Calculated properties

PBEsol+DMFT predicts that Pd5HgAs (P4/mmm) has a largest lasting magnetic moment of any d shell in the paramagnetic regime of 0.015 μB and a largest instantaneous d-electron local moment of 0.671 μB.
PBEsol+DMFT predicts that L12 CrNi3 (#221) has a largest lasting magnetic moment of any d shell in the paramagnetic regime of 2.762 μB and a largest instantaneous d-electron local moment of 3.238 μB.
PBEsol+DMFT predicts that Fe_Ta^{0} in trigonal FeK3O9Ta2 (#164) (30 atoms/cell) has a largest lasting magnetic moment of any d shell in the paramagnetic regime of 3.252 μB and a largest instantaneous d-electron local moment of 3.474 μB.
PBEsol+DMFT predicts that hexagonal Ni2RhSc3Sn3 (#189) has a largest lasting magnetic moment of any d shell in the paramagnetic regime of 0.037 μB, a largest instantaneous d-electron local moment of 1.132 μB and a quasiparticle mass renormalization of 1.080.